Computed values

At the LDA level, rock-salt ScSb shows a density of states within about 0.2 eV of the Fermi energy of 0.185 states/eV per atom and an avg. Fermi velocity v$_{F}$ of 6.960 10⁵ m/s.